First-principles data

Compound & Symmetry & System & Method & Remark & top zone-centre optical mode [cm-1] \\
\hline
NbVW & P-3m1 & - & HISS & doubtful: it relaxed to a cell whose proportions differ from the given one's by over 8%; without LO-TO splitting & 297 \\
KSrRhF6 & P312 & +1.5% biaxial strain in the (11-20) plane, other dimensions held & r²SCAN & without LO-TO splitting & 515 \\
tungsten molybdenum nitride (WMo$_3$N$_4$) & Pmm2, no. 25 & - & PBEsol & without LO-TO splitting & 583 \\
TiSe2 & Pnma & - & r²SCAN & doubtful: it relaxed to a cell whose proportions differ from the given one's by over 8%; without LO-TO splitting & 271 \\
PtSe$_3$TaTe & Cm, no. 8 & - & r²SCAN+D3(BJ) & without LO-TO splitting & 265 \\
Ca2InGaN2 & P4mm & - & PET-OMat-S (machine-learned potential) & without LO-TO splitting & 669 \\
YNi2Ga2C & P4/mmm & - & PBEsol & without LO-TO splitting & 414 \\
AgGeNO & Pmmn, no. 59 & - & HSE06 & doubtful: it relaxed to a cell whose proportions differ from the given one's by over 8%; without LO-TO splitting & 794 \\
intermetallic Ti$_4$MoWAl$_6$ & C2/m, no. 12 & - & r²SCAN & without LO-TO splitting & 364 \\
Cs2CaH2F2 & I4/mmm & at 4 GPa & r²SCAN & without LO-TO splitting & 1098 \\
InKNbTe$_4$Tl & I222, no. 23 & - & PET-OMat-S (machine-learned potential) & without LO-TO splitting & 259 \\
Cu2CdTiS2Se2 & Fmm2 & - & SevenNet-l3i5 (machine-learned potential) & without LO-TO splitting & 383 \\